DFT results

MoOF2* on Mo(110) by detailed balance with unit sticking on r2SCAN+rVV10//rev-vdW-DF2 (remark: the same calculation in rev-vdW-DF2 missed its lab check on binding energies; some starts fell apart, so it may be short-lived) => log₁₀ of the desorption rate coefficient in s⁻¹ at 200 °C -30.2, log₁₀ of the desorption rate coefficient in s⁻¹ at 300 °C -21.8, log₁₀ of the desorption rate coefficient in s⁻¹ at 400 °C -15.9